Within PET-MAD-S 1.6 (machine-learned potential), RaSrF2 [R-3m] is found to have a shear modulus (Hill average) of 18.96 GPa, a Young's modulus (Hill average) of 48.88 GPa, an elastic constant C11 of 72.25 GPa, an elastic constant C12 of 28.79 GPa, an elastic constant C13 of 20.12 GPa and an elastic constant C33 of 66.31 GPa.
Within r2SCAN, Cs2Rb2NaAg3S4 [Fmm2] (on the lattice of Cs2Rb2K3NaS4) is found to have a lowest optical phonon at the zone centre (negative if imaginary) of -41.68 cm⁻¹, a mean electronic relative permittivity of 4.340 and a long-wavelength refractive index (mean over directions) of 2.083.